Task: estimate the rev-vdW-DF2//r2SCAN+rVV10 result for the reaction La* + 3 Cl* + 3 CH4(g) → La vacancy + La(CH3)3(g) + 3 HCl(g) at a top La atom (originally bonded to 8 Cl) on LaCl₃ (10-10) (1.96 nm² cell) (remark: r2SCAN+rVV10 missed its lab check on which materials etch).
Answer: overall reaction energy, normalized per atom removed 12.61 eV

Task: estimate the rev-vdW-DF2//r2SCAN+rVV10 result for the reaction Hf* + 4 F* + 4 CH4(g) → Hf vacancy + Hf(CH3)4(g) + 4 HF(g) at a top Hf atom (originally bonded to 6 F) on HfF₄ (100) (1.52 nm² cell) (remark: r2SCAN+rVV10 missed its lab check on which materials etch).
Answer: overall reaction energy, normalized per atom removed 12.31 eV

Q: What does ωB97M-V//r2SCAN+rVV10 give for the etch reaction ZnO(s) + 2 HCl(g) + 2 PEt3(g) → ZnCl2(PEt3)2(g) + H2O(g) of bulk ZnO (space group P63mc) (remark: only r2SCAN+rVV10 has a lab check's verdict)?
A: The overall reaction energy, normalized per atom removed is -2.25 eV.

Q: What does r2SCAN+rVV10 give for the reaction Hf* + 4 F* + 2 Si(CH3)3(OCH3)(g) → Hf vacancy + HfF2(OCH3)2(g) + 2 SiF(CH3)3(g) at a top Hf atom (originally bonded to 5 F and 1 O) on amorphous HfO₂ (6.7 F nm⁻²) (1.19 nm² cell) (remark: this method missed its lab check on which materials etch; one patch of a glass that a learned potential made; the surface is metastable, as it has a lower form)?
A: The overall reaction energy, normalized per atom removed is 4.03 eV.